Simulation summary

- tetragonal scheelite bismuth orthovanadate: r²SCAN lowest zone-center optical phonon frequency (negative if imaginary) 55.46 cm-1
- MgSrZn3 (I-4m2): WC density of states within about 0.2 eV of the Fermi energy 0.551 states/eV per atom
- As2BaHfO8 (P-3): HSE (remark: doubtful: two programs disagree under PBEsol) c 7.660 Å
- BeCd4MgS2Se4 (Cm): HSE ΔE_mix vs. P3m1 Cd2BeSSe2 and P3m1 Cd2MgSSe2 -1.291 meV/atom
- CaCu2S4Si (I-42m), +0.8% strain applied along the [100] axis: SevenNet-l3i5 (machine-learned potential) volume per atom 19.9 Å^3/atom
- CdSn4Te5 (I4): SevenNet-l3i5 (machine-learned potential) C44 4.85 GPa, Poisson's ratio (Voigt–Reuss–Hill average) 0.340, longitudinal wave speed c_L in a polycrystal 2.872 km s⁻¹, transverse sound velocity v_t of the polycrystalline aggregate 1.416 km s⁻¹, elastic-constant Debye temperature T_D 148.7 K
- Ba4CoFeO6 (C2/m): r²SCAN max. Γ phonon freq. (computed cell) 488.5 cm-1, maximum local spin moment 3.307 μ_B, ΔE_mix vs. Immm Ba2FeO3 and Immm Ba2CoO3 -25.37 meV/atom
- N3YZr2 (I4/mmm), -1% equibiaxial strain in (001): AM05 density of states within about 0.2 eV of the Fermi energy 0.258 states/eV per atom, E(ε) − E(0) 4.863 meV/atom, avg. in-plane stress (+ = tension) -5.925 GPa
- CsO8S2Y (P-3m1), constrained to the CsScS2O8 lattice: r²SCAN calculated minimum direct band gap 5.810 eV
- Pt3Se4Te2 (P3m1), +1.6% strain applied along the [11-20] axis: r2SCAN+D3(BJ) density of states within about 0.2 eV of the Fermi energy 0.294 states/eV per atom, E(ε) − E(0) 2.151 meV/atom, uniaxial normal stress (compression negative) 1.958 GPa
- BaO8SSeSr (P3m1), -0.5% equibiaxial strain in (10-10): r²SCAN c 7.995 Å, volumetric mass density 3.617 g/cc, mean nearest-neighbour distance 1.736 Å, shortest Se–neighbor distance in the first coordination shell 1.638 Å, maximum first-shell Se–neighbour separation r_max 1.642 Å, out-of-plane strain ε_⊥ for the (10-10) orientation 0.656 %
- AuHg2GaS4 (I-42m): r²SCAN (remark: without LO-TO splitting) ω_max(Γ) 324 cm-1